Formula, Space group, Case, Theory, Remark, Result
"hydroxylated monoclinic HfO2(001), with 7.6 bridging OH per nm²", -, "band of the O-H stretch of OH bonded to two Hf (the lower in wavenumber of 2 such; one mode per cell) at the reacting site after the step O-H* + O-MoO2Cl* → (O)2MoO2* + HCl (earlier: MoO2Cl2 binds at O-H and loses Cl as HCl), 1.1 nm² cell", DFT-PBEsol, the product may have lower forms, average length of the stretching bonds 0.972 Å
hexagonal La2O3, P-3m1, "N on O's site next to Si on La's site, charge -1, spin 1/2, on the O site with 4 La at a mean 2.39 Å, about C1 symmetry", DD-PBE0 on HSE06 geometries, this charge is never the stable one; the cell is far too small for this state, integrated spin density summed over all La sites 0.54 electrons; integrated spin density summed over all N sites 0.00 electrons; integrated spin density summed over all O sites 0.45 electrons; integrated spin density summed over all Si sites 0.00 electrons
reaction ZrCp2Cl2* → ZrCp2Cl* + Cl* on Al-terminated D023-ZrAl3(110), -, -, harmonic transition-state theory on rev-vdW-DF2, "this method missed its lab check on barriers; the barrier may be too low, as DFT didn't follow the whole path", "log10(k_f/s⁻¹) at 200 °C 7.6; log10(k_f/s⁻¹) at 300 °C 8.3; log10(k_f/s⁻¹) at 400 °C 8.9; log10 k_b (s⁻¹ per site, unit coverages) at 300 °C 3.7; log10 γ at 300 °C, γ = reaction probability per gas-surface collision -0.9"
alpha-Al2O3, R-3c, "Ca on Al's site next to La on Al's site, in its lowest form at each charge", DFT-r2SCAN, not checked against measurements, "lowest principal value of the defect elastic dipole, q = -1, Fermi energy at the valence-band maximum (expansion positive) 24.4 eV; elastic dipole P_mid (intermediate eigenvalue, positive for outward expansion of the crystal), charge -1, E_F = VBM 58.0 eV; most positive principal value of the elastic dipole tensor for charge state -1, Fermi level pinned at the VBM (positive for an expansive defect) 61.4 eV"
diamond-cubic Ge, Fd-3m, "N on Ge's site next to Si on Ge's site, at the measured lattice, charge 0, spin 1/2, about Cs symmetry, nucleus: Ge with 4 Ge at 2.45 Å, 4.0 Å from the atom with the most spin, mean of 2 alike", DD-PBE0 on HSE06 geometries, -, spin density integrated over the atom's Voronoi cell 0.035 electrons
La atom inserted into amorphous GeO2, -, averaged over the lowest-energy site in each cell, DD-PBE0 on r2SCAN geometries, not checked against measurements; a learned potential made the glass; charge or spin leaves the guest in some cells, charge-state transition level (+/0) referenced to the VBM 6.34 eV
α-cristobalite SiO2(101) with a single-silanol density of 4.9 nm⁻², -, "gain peak (mostly the O-H stretch of hydrogen-bonded OH bonded to Si; the higher in wavenumber of 2 such) in the infrared difference spectrum (after less before, reacting groups only, field normal to the surface, 20 cm-1 line width) of the step O-H* + Hf(OiPr)4 → O-Hf(OiPr)3* + iPrOH, A_cell = 1.6 nm²", r2SCAN+rVV10, such values missed their lab check in r2SCAN+rVV10; the product may have lower forms, vibrational frequency in the harmonic approximation 3475 1/cm
α-PbO2-type TiO2 with 4 P for Ti and 1 Ti vacancy in 16 formula units, -, "most stable configuration found, fully relaxed cell", r2SCAN+rVV10, this method missed its lab check; the rutile cell can't hold a distortion that may lower it; the α-PbO2-type cell is partly reconstructed; these methods wrongly put other TiO2 phases below rutile; the α-PbO2-type cell's phonons weren't tested, E_rel (rutile reference) -78.3 meV per formula unit
rutile GeO2, P42/mnm, "Hg on Ge's site, charge +1, spin 1/2, about D2h symmetry, nucleus: O with 2 Ge at 1.87 to 1.94 Å and 1 Hg at 2.00 Å, 2.0 Å from the atom with the most spin, mean of 4 alike", DD-PBE0 on HSE06 geometries, -, ¹⁷O hyperfine coupling (A_xx + A_yy + A_zz)/3 -11.6 MHz; anisotropic part b of the ¹⁷O hyperfine interaction (A∥ = a_iso + 2b) -8.59 MHz; eQV_zz/h at the ¹⁷O nucleus 11.5 MHz; spin density integrated over the atom's Voronoi cell 0.045 electrons
α-phase Ga2O3 (space group R-3c) with 6.25% of the Ga atoms replaced by Hf (2.6×10²¹ cm⁻³), -, "regularly spaced neutral dopants, constrained to the pristine r2SCAN cell, no SO coupling", LAK on r2SCAN geometries, the same calculation in HSE06 missed its lab check, "m*_opt (undoped host, rigid bands, same electron concentration) 0.533 mₑ; rigid-band unscreened plasma energy of the pristine host at equal electron density 2.59 eV"
gas-phase dissociation AsH(OiPr)2 → AsH(OiPr) + OiPr, -, -, B2GP-PLYP-D3(BJ)//ωB97X-D3(BJ), not checked against measurements, bond dissociation energy at 0 K 3.20 eV
amorphous Ga-Zn oxide (Ga:Zn = 1:2), -, "Zn atom (bonded to 4 O at 1.95 to 2.00 Å), defect-free, quenched sample 6", DFT-r2SCAN, "such values missed their lab check; a learned potential made the glass; the sign means little, as η is near 1", ⁶⁷Zn quadrupolar coupling constant C_Q -17.2 MHz; quadrupolar asymmetry parameter η_Q 0.92
vapor-phase conversion of PtCl2(CO)2 and Al(C2H5)3 into Pt(C2H5)Cl(CO)2 and Al(C2H5)2Cl by exchange of ligands, -, -, PW6B95-D3(BJ)//ωB97X-D3(BJ), not checked against measurements, enthalpy of reaction at 298 K -122.2 kJ mol⁻¹
"bare NiSi (010) substrate (Pnma axes, b < a, c)", -, "C atom (in C2H6N; bonded to 3 H and N; one of 2 alike) of reacted Ta(NMe2)5 (split into C8H24N4Ta (on Ni and Si) and C2H6N (on Ni and Si)), areal coverage of 0.44 per square nanometer", r2SCAN on r2SCAN+rVV10 geometries, "the thin slab distorts; the surface is metastable, as it has a lower form; other products may be lower", Q_Bader of C (ground state) 0.35 e; atoms-in-molecules (AIM) charge on C with the core vacancy present and its charge counted -0.77 e; Bader electrons gained by the adsorbate upon core-hole creation (overestimates the charge transfer) 0.46; initial-state ΔBE(C 1s) range across like atoms (max − min) 0.05 eV
reaction Ta(NH2)Cp(CO)3* → TaCp(CO)3* + NH2* on N-terminated ε-TaN(10-11), -, -, optB88-vdW//rev-vdW-DF2, this method puts whole depositions too far uphill, ΔE of reaction with adsorbates at infinite separation -1.78 eV
"SiH3N(CH3)2 on Si-precovered (11.8 nm⁻²), Si-terminated TaSi2(10-12)", -, lateral cell area: 1.53 nm², rev-vdW-DF2, this method missed its lab check on clean surfaces; an adsorbed state may be short-lived; it binds differently on the clean surface, ΔΔE_ads vs. clean surface (positive = weaker binding) 0.58 eV
ZrHfO4, No. 4, "cobalt in an interstitial position, ordered phase of the alloy", DFT-r2SCAN, a lower state may be missing, "number of singly occupied orbitals in the +3 charge state 0.0; number of singly occupied orbitals in the +1 charge state 2; number of singly occupied orbitals in the 0 charge state 1; number of singly occupied orbitals in the -1 charge state 0.0; number of singly occupied orbitals in the -3 charge state 0.0; Co site-projected magnetic moment inside the PAW augmentation sphere, defect charge +1 1.80 μB"
an In vacancy near the interface of HfO2 on In-terminated InAs(001), -, "0.2 Å into the InAs from interface 2, the lower cation-terminated (001) face of InAs against HfO2, at a site bonded to 2 As + 3 O", DFT-HSE06, one site in one model; includes a wider rearrangement of the stack; the carrier is trapped on other atoms nearby; the defect moves or rebonds away from this site; not converged with the cell's size; this method missed its lab check, U_eff (q = 0) -1.57 eV; U_eff (q = -1) 0.87 eV
4H-SiC, -, "arsenic on the silicon site next to vanadium on the silicon site, 4H polytype, charge 0, spin 1, on the hexagonal site of Si and the quasi-cubic site of Si, about Cs symmetry, nucleus: Si with 4 C at 1.84 to 1.90 Å, 3.09 Å from the atom with the most spin, mean of 2 alike", DFT-HSE06, the isotropic part lacks core polarization, Si-29 contact hyperfine constant -14.4 MHz; anisotropic ²⁹Si hyperfine constant b (A∥ = a + 2b) -0.84 MHz
bare (100) face of TiN, -, "Cl atom (bonded to Ti of the surface; one of 2 alike) of intact adsorbed SOCl2, areal coverage of 0.86 per square nanometer", RPBE ΔSCF on r2SCAN+rVV10 geometries, "not checked against measurements; partly dissociated, with a bond stretched by over 18%; at best metastable, as a reacted form is lower", "BE(Cl 2p3/2) + Φ(adsorbate-free surface) − BE(Cl 2p3/2, Cl bonded to S in SOCl2 gas) -5.45 eV"
a shorted capacitor of wurtzite Al0.67Sc0.33N (0001) between Rh(111) electrodes, -, "8 cation planes thick, ordered alloy with zigzag chains of the rarer cation, fcc Rh strained to fit the film, abrupt single-domain model, polarized from bottom to top, with one N moved from the film's outermost layer into the electrode at the bottom interface, one per 83 Å², neutral cell, planes counted from the interface that the polarization points away from", r2SCAN+rVV10, not checked against measurements, Bader charge averaged over the cations in cation plane 1 2.17 e; Bader charge averaged over the cations in cation plane 2 2.23 e; Bader charge averaged over the cations in cation plane 3 2.23 e; Bader charge averaged over the cations in cation plane 4 2.23 e; Bader charge averaged over the cations in cation plane 5 2.23 e; Bader charge averaged over the cations in cation plane 6 2.23 e
clean (110)-oriented AlAs surface, -, "reaction H2S(g) → SH* + H* (dissociative adsorption; SH goes to the Al atom and H to the As atom) at two bonded surface atoms (bare Al and bare As), lateral cell size 1.36 nm²", r2SCAN+rVV10, -, TS bond length of the new S-Al bond 2.32 Å; TS bond length of the new H-As bond 1.71 Å; saddle-point distance R(S···H) of the bond broken in the reaction 1.86 Å; lower limit of the transition-state imaginary vibrational frequency 775 1/cm
complex of one oxygen vacancy and 2 fluorine atoms near the interface of orthorhombic-phase Hf0.5Zr0.5O2(100) on amorphous Al2O3, -, "a-Al2O3 side of interface 1, d = 0.7 Å", DFT-HSE06, one site in one model; a metastable level; this method missed its lab check, CTL (+1/0) relative to the o-Hf0.5Zr0.5O2 VBM 1.19 eV
clean β-Si3N4(0001) slab, -, "Ti atom (in C6H18N3Ti; bonded to 3 N, and to 3 N of the surface) of reacted Ti(NMe2)4 (split into C6H18N3Ti (on N and Si) and C2H6N (on Si)), areal coverage of 0.67 per square nanometer", HSE06 ΔSCF on r2SCAN+rVV10 geometries, "its lab check passed, but had no case like this; the surface is metastable, as it has a lower form; its calibration, in a metal, may not carry over; other products may be lower; less sure, as electrons probably drifted into a level that the hole pulls down; less sure for a transition metal in a compound", binding energy E_b of the titanium 2p3/2 level with respect to the vacuum level of the surface without adsorbates (calibrated to one measured line) 462.48 eV
amorphous In-Ga oxide (In:Ga = 1:2), -, "O atom (bonded to 2 In and 1 Ga; 3.84 Å from the defect) at an O vacancy (charge 0; the missing O was bonded to 2 Ga; nearest metals Ga at 1.6 Å, Ga at 1.7 Å, Ga at 2.6 Å, In at 3.3 Å and In at 3.5 Å)", HSE06 on r2SCAN geometries, such values missed their lab check; a learned potential made the glass, ¹⁷O C_Q 5.55 MHz
GaSb, F-43m, "recoiling Sb atom, bonded to 4 Ga, 144-atom cell at 0 K, kicked about 3° off [110], 33° from pointing at a bonded neighbour, on a line that passes 0.2 Å from the Sb atom 4.3 Å ahead, one trajectory after a recoil of 15.7 eV", DFT-r2SCAN, not checked against measurements, total formation energy of the relaxed residual defects 3.77 eV
aqueous Ge-O scission with H3PO4 as the etching species (Ge(OH)3-OGe(OH)3 cluster for GeO2), -, "1 M etchant, 6 more waters treated explicitly, associative channel, distinct from the lowest-lying path found", ωB97M-V/SMD//B3LYP-D4, "this method missed its lab check; rough, as a constrained structure stands in for a saddle", Gibbs energy of activation at 25 °C taken as the largest increase from the reactants or any preceding minimum 49.6 kJ mol⁻¹
interstitial O near the interface of amorphous Al2O3 on amorphous In3GaZn2O8, -, "7.3 Å into the amorphous In3GaZn2O8 from interface 2, bonded to 1 In + 1 O + 1 Zn at charge +2, bonded to 2 In + 2 Zn at charge -2", DFT-HSE06, one site in one model; not converged with the cell's size; this method missed its lab check, U_eff (q = +1) -0.04 eV
the reaction Al(C2H5)3* → Al(C2H5)2* + C2H5* on Al-terminated RuAl(100) precovered with 2.5 Me-amd per nm², -, "1.61 nm² cell, Me-amd: N,N'-dimethylacetamidinate", RPBE//rev-vdW-DF2, "the layer rearranges into a higher form than its reference, and a lower one may exist", energy of the activated complex relative to the reactant in the gas phase 2.84 eV
interstitial oxygen in amorphous indium gallium zinc oxide (In:Ga:Zn = 2:1:1), -, "at a site where it sits at charge 0 as a peroxide ion, one O bonded to In at 2.25 and 2.34 Å, the other O to In at 2.23, 2.29 and 2.30 Å, E_F at the CBM, referenced to ½O2", HISS, "a learned potential made the glass; not checked against measurements, and a related check on crystals missed; a single hole may be bound too weakly; one site in one model; includes a lasting rearrangement of the glass", E_f (q = -1) 0.12 eV
reaction Pt(CH2CHCH2)2(g) + 1/2 O2(g) → Pt(s) + 2 CH2CCH2(g) + H2O(g), -, -, rev-vdW-DF2, "this method missed its lab check, putting depositions too far uphill", electronic contribution to the reaction energy -0.61 eV; Gibbs free energy of reaction at 200 °C and 1 bar partial pressure of each gas -1.98 eV; Gibbs free energy of reaction at 300 °C and 1 bar partial pressure of each gas -2.24 eV; Gibbs free energy of reaction at 400 °C and 1 bar partial pressure of each gas -2.50 eV
monoclinic HfO2(001) on amorphous SiO2, -, "interstitial H (charge +1; 1.3 Å into the amorphous SiO2 from the interface; nearest its centre are H at 0.0 Å, O at 1.0 Å and Si at 2.3 Å) in a stack", PBEsol on HSE06 geometries, atoms' shifts narrowly missed their lab check; one small model of the interface, "defect-induced O 1s XPS binding energy shift in the initial-state approximation for an atom located 3.3 Å from the center of the defect, ranked 3rd of the 3 types there in descending order of value 0.24 eV; defect-induced initial-state O 1s binding-energy shift for one atom 3.3 Å from the defect center (2nd highest value among 3 site types at that distance) 0.30 eV; defect-induced O 1s XPS binding energy shift in the initial-state approximation for the one atom of the highest-valued of 3 types located 3.3 Å from the center of the defect 0.42 eV; O 1s ΔBE due to the defect (initial state, single atom, r = 3.4 Å from the defect centre) 0.66 eV; defect-induced initial-state O 1s binding-energy shift for one atom 3.7 Å from the defect center (lower-valued of 2 site types at that distance) 0.31 eV; initial-state O 1s core-electron binding energy shift (ΔCEBE) induced by the defect on one atom lying 3.7 Å from its centre, the higher in value of 2 classes at that radius 0.38 eV"